{"formula": "gaseous V(NCO)4⁻", "case": "triplet, anion of: tetrakis(isocyanato)vanadium", "xc": "B2GP-PLYP-D3(BJ)//ωB97X-D3(BJ)", "remark": "the singlet is spin-contaminated, so the true gap is probably about twice this", "electronic energy difference (singlet minus triplet) [eV]": 0.58}
{"formula": "gaseous Cu(hfac)2⁺", "case": "triplet, cation of: bis(hexafluoroacetylacetonato)copper", "xc": "B2GP-PLYP-D3(BJ)//ωB97X-D3(BJ)", "remark": "the singlet is spin-contaminated, so the true gap is probably about twice this; a ground state's spin is unsure", "electronic energy difference (singlet minus triplet) [eV]": 0.02}